DFT results

FePt3Ga (space group C2/c), (001) surface, 6.6 Å thick by r²SCAN -> net magnetic moment μ 0.77 Bohr magnetons per atom
Sc4SiTe3 (space group I4/mmm) by GGA-PBEsol -> E_f -1.09 eV atom⁻¹
AuCu4In (space group F-43m), substitutional tin on the indium site (Sn_{In}), site fraction 1/4 by GGA-PBEsol -> substitutional energy 0.07 eV
Mg4Co (space group C2/c), (001) surface, 7.8 Å thick by GGA-PBEsol -> surface energy σ 0.87 J m-2
Ge4SiC (space group I-4m2), neutral silicon-on-germanium antisite defect (Si_{Ge}) (next to 2 Ge and 2 Si), 30-atom host supercell, chemical potentials taken from the elemental phases by HSE (remark: doubtful: it includes the strain energy of another functional's geometry) -> defect formation enthalpy ΔHf -0.10 eV
Sn2GeSi (space group Pm), neutral germanium-on-silicon antisite defect (Ge_{Si}) (next to 1 Ge and 3 Sn), 24-atom host supercell, chemical potentials taken from the elemental phases by PET-OMat-S (machine-learned potential) -> defect formation enthalpy ΔHf -0.22 eV
CaMnF6 (space group Fm-3m), (001) surface, 12.1 Å thick by MS-B86bl (remark: doubtful: it includes the strain energy of another functional's geometry) -> surface energy σ 0.24 J m-2
MoZn3 (space group Pm-3m), neutral zinc vacancy (V_{Zn}), calculated in a cell of 32 atoms by r²SCAN -> average outward relaxation of the first-neighbor shell around the defect -0.044 Å, greatest distance moved by any host atom 0.084 Å
Zr2Cu2Si2AsP (space group P4mm), neutral interstitial copper (Cu_{i}), 32-atom host supercell, chemical potentials taken from the elemental phases by GGA-PBEsol -> defect formation enthalpy ΔHf 1.31 eV
Li2Ba2SbBi (space group P-6m2), (11-20) surface, 9.8 Å thick by LDA -> ionization energy 3.37 eV
Y2PtZn3 (space group Pmm2), substitutional indium on the zinc site (In_{Zn}) (next to 2 Pt and 1 Zn), site fraction 1/24 by r²SCAN -> substitutional energy 0.17 eV
Sc5Co2Au (space group Fmmm), substitutional nickel on the gold site (Ni_{Au}), site fraction 1/4 by r²SCAN -> electronic DOS in a window of about ±0.4 eV centered on the Fermi energy 0.947 states/eV per atom
Mg3Ir2CuIn3 (space group P-62m), substitutional cadmium on the magnesium site (Cd_{Mg}), site fraction 1/9 by LDA -> electronic DOS in a window of about ±0.4 eV centered on the Fermi energy 0.405 states/eV per atom
CoNi3Cu2Al6 (space group P4mm) by PBEsol+SOC -> electronic DOS in a window of about ±0.4 eV centered on the Fermi energy 0.349 states/eV per atom, maximum local spin moment 0.364 μ_B, maximum absolute site-resolved orbital moment m_orb 0.015 μ_B
Ni5Cu3In4 (space group P2/m), substitutional germanium on the indium site (Ge_{In}) (next to 3 Cu and 7 Ni), site fraction 1/8 by r²SCAN-L -> electronic DOS in a window of about ±0.4 eV centered on the Fermi energy 0.516 states/eV per atom
Ta3VN4 (space group P-6m2), (11-20) surface, 7.2 Å thick by r²SCAN (remark: doubtful) -> net magnetic moment μ 0.05 Bohr magnetons per atom